Simulation summary

Formula & Space group & Functional & Result \\
\hline
Ba2LaNbO6 & P2_1/c, no. 14 & r2SCAN meta-GGA & conduction-band density-of-states effective mass 1.2 m_e; NC (300 K) 3.3e+19 cm⁻³; splitting between the lowest and second-lowest conduction bands 0.00 eV; effective hole mass 3.5 m_e; mdh* 9.2 m_e; hole effective density of states (Nv) at 300 K 6.9e+20 cm⁻³ \\
C4H18N2O9P2Zn & P-1, no. 2 & r²SCAN+rVV10 & conduction-band density-of-states effective mass 1.0 m_e; NC (300 K) 2.5e+19 cm⁻³; splitting between the lowest and second-lowest conduction bands 0.92 eV; mdh* 18 m_e; hole effective density of states (Nv) at 300 K 1.9e+21 cm⁻³; splitting of the top two valence bands 0.11 eV \\
Na3Sr3BiSb2 & P-62m, no. 189 & r²SCAN+rVV10 & conduction-band density-of-states effective mass 0.21 m_e; NC (300 K) 2.4e+18 cm⁻³; splitting between the lowest and second-lowest conduction bands 0.19 eV; effective hole mass 0.51 m_e; mdh* 0.76 m_e; hole effective density of states (Nv) at 300 K 1.7e+19 cm⁻³ \\
TlVCl3 & P63/mmc & r²SCAN+U+rVV10 & conduction-band density-of-states effective mass 5.7 m_e; NC (300 K) 3.4e+20 cm⁻³; separation between the lowest conduction band and the next one of the same spin 0.00 eV; effective hole mass 8.8 m_e; mdh* 15 m_e; hole effective density of states (Nv) at 300 K 1.4e+21 cm⁻³ \\
Mg4Mn9O13 & R3m, no. 160 & r²SCAN+U & conduction-band density-of-states effective mass 0.46 m_e; NC (300 K) 7.9e+18 cm⁻³; separation between the lowest conduction band and the next one of the same spin 0.30 eV; effective hole mass 4.0 m_e; mdh* 3.9 m_e; hole effective density of states (Nv) at 300 K 1.9e+20 cm⁻³ \\
beta-CaP2O6 & - & r2SCAN meta-GGA & conduction-band density-of-states effective mass 0.56 m_e; NC (300 K) 1e+19 cm⁻³; splitting between the lowest and second-lowest conduction bands 0.30 eV; effective hole mass 9.6 m_e; mdh* 14 m_e; hole effective density of states (Nv) at 300 K 1.3e+21 cm⁻³ \\
K3PrTb2O6 & C2/m, no. 12 & r2SCAN meta-GGA & conduction-band density-of-states effective mass 1.4 m_e; NC (300 K) 4.1e+19 cm⁻³; splitting between the lowest and second-lowest conduction bands 0.69 eV; effective hole mass 3.1 m_e; mdh* 5.5 m_e; hole effective density of states (Nv) at 300 K 3.2e+20 cm⁻³ \\
delafossite NdCuO2 & - & r2SCAN meta-GGA & conduction-band density-of-states effective mass 1.5 m_e; NC (300 K) 4.7e+19 cm⁻³; splitting between the lowest and second-lowest conduction bands 1.51 eV; effective hole mass 2.2 m_e; mdh* 4.8 m_e; hole effective density of states (Nv) at 300 K 2.6e+20 cm⁻³ \\
FrZnF3 & Pm-3m, no. 221 & r2SCAN meta-GGA & conduction-band density-of-states effective mass 0.38 m_e; NC (300 K) 5.9e+18 cm⁻³; splitting between the lowest and second-lowest conduction bands 4.82 eV; effective hole mass 1.7 m_e; mdh* 3.6 m_e; hole effective density of states (Nv) at 300 K 1.7e+20 cm⁻³ \\
C4H16N2O10 & P-1, no. 2 & r²SCAN+rVV10 & conduction-band density-of-states effective mass 4.7 m_e; NC (300 K) 2.5e+20 cm⁻³; splitting between the lowest and second-lowest conduction bands 0.07 eV; effective hole mass 33 m_e; mdh* 17 m_e; hole effective density of states (Nv) at 300 K 1.8e+21 cm⁻³ \\
CaNb2O6 & Pbam, no. 55 & r2SCAN meta-GGA & conduction-band density-of-states effective mass 1.0 m_e; NC (300 K) 2.6e+19 cm⁻³; splitting between the lowest and second-lowest conduction bands 0.16 eV; effective hole mass 2.6 m_e; mdh* 4.0 m_e; hole effective density of states (Nv) at 300 K 2e+20 cm⁻³ \\
Ca4Mn2O7 & Cmce, no. 64 & r²SCAN+U & conduction-band density-of-states effective mass 22 m_e; NC (300 K) 2.7e+21 cm⁻³; separation between the lowest conduction band and the next one of the same spin 0.00 eV; effective hole mass 1.7 m_e; mdh* 4.1 m_e; hole effective density of states (Nv) at 300 K 2.1e+20 cm⁻³ \\
C28H18N4O4S4 & P-1, no. 2 & r²SCAN+rVV10 & conduction-band density-of-states effective mass 2.7 m_e; NC (300 K) 1.1e+20 cm⁻³; splitting between the lowest and second-lowest conduction bands 0.27 eV; effective hole mass 9.6 m_e; mdh* 6.0 m_e; hole effective density of states (Nv) at 300 K 3.7e+20 cm⁻³ \\
LaCuF6 & R-3m & r2SCAN meta-GGA & conduction-band density-of-states effective mass 21 m_e; NC (300 K) 2.4e+21 cm⁻³; separation between the lowest conduction band and the next one of the same spin 0.00 eV; effective hole mass 8.2 m_e; mdh* 23 m_e; hole effective density of states (Nv) at 300 K 2.7e+21 cm⁻³ \\
KAcSnO4 & I4mm, no. 107 & r2SCAN meta-GGA & conduction-band density-of-states effective mass 0.41 m_e; NC (300 K) 6.6e+18 cm⁻³; splitting between the lowest and second-lowest conduction bands 1.12 eV; effective hole mass 3.2 m_e; mdh* 13 m_e; hole effective density of states (Nv) at 300 K 1.2e+21 cm⁻³ \\
C15H17N3O2 & P2_1, no. 4 & r²SCAN+rVV10 & conduction-band density-of-states effective mass 2.5 m_e; NC (300 K) 1e+20 cm⁻³; splitting between the lowest and second-lowest conduction bands 0.04 eV; effective hole mass 14 m_e; mdh* 12 m_e; hole effective density of states (Nv) at 300 K 1.1e+21 cm⁻³ \\
Li2TiSiO5 & P4/nmm, no. 129 & r2SCAN meta-GGA & conduction-band density-of-states effective mass 4.9 m_e; NC (300 K) 2.7e+20 cm⁻³; splitting between the lowest and second-lowest conduction bands 0.00 eV; effective hole mass 1.6 m_e; mdh* 1.7 m_e; hole effective density of states (Nv) at 300 K 5.5e+19 cm⁻³ \\
Rb3SrCd2Cl9 & P-3m1 & r²SCAN+rVV10 & conduction-band density-of-states effective mass 0.39 m_e; NC (300 K) 6.2e+18 cm⁻³; splitting between the lowest and second-lowest conduction bands 1.85 eV; effective hole mass 1.2 m_e; mdh* 5.8 m_e; hole effective density of states (Nv) at 300 K 3.5e+20 cm⁻³ \\
K2LiInF6 & Fm-3m, no. 225 & r2SCAN meta-GGA & conduction-band density-of-states effective mass 0.70 m_e; NC (300 K) 1.5e+19 cm⁻³; splitting between the lowest and second-lowest conduction bands 3.86 eV; effective hole mass 6.5 m_e; mdh* 26 m_e; hole effective density of states (Nv) at 300 K 3.4e+21 cm⁻³ \\
NdTbCu2O2Se2 & P4mm, no. 99 & r2SCAN meta-GGA & conduction-band density-of-states effective mass 0.29 m_e; NC (300 K) 3.9e+18 cm⁻³; splitting between the lowest and second-lowest conduction bands 0.51 eV; effective hole mass 0.90 m_e; mdh* 2.3 m_e; hole effective density of states (Nv) at 300 K 9e+19 cm⁻³ \\
Y3CrS6 & Pnnm, no. 58 & r2SCAN meta-GGA & conduction-band density-of-states effective mass 0.31 m_e; NC (300 K) 4.4e+18 cm⁻³; separation between the lowest conduction band and the next one of the same spin 0.22 eV; E_CBM(opposite spin) − E_CBM 0.34 eV; effective hole mass 0.78 m_e; mdh* 0.67 m_e \\
Rb4Ni3F10 & I4/mmm, no. 139 & r²SCAN+U & conduction-band density-of-states effective mass 4.5 m_e; NC (300 K) 2.4e+20 cm⁻³; separation between the lowest conduction band and the next one of the same spin 0.03 eV; effective hole mass 29 m_e; mdh* 19 m_e; hole effective density of states (Nv) at 300 K 2.1e+21 cm⁻³ \\
Fr2TcCl6 & Fm-3m, no. 225 & r²SCAN+rVV10 & conduction-band density-of-states effective mass 4.5 m_e; NC (300 K) 2.4e+20 cm⁻³; separation between the lowest conduction band and the next one of the same spin 0.04 eV; effective hole mass 5.5 m_e; mdh* 6.6 m_e; hole effective density of states (Nv) at 300 K 4.2e+20 cm⁻³ \\
MnCl4 & P2/c, no. 13 & r²SCAN+U+rVV10 & conduction-band density-of-states effective mass 4.0 m_e; NC (300 K) 2e+20 cm⁻³; separation between the lowest conduction band and the next one of the same spin 0.00 eV; E_CBM(opposite spin) − E_CBM 1.82 eV; effective hole mass 3.1 m_e; mdh* 3.4 m_e \\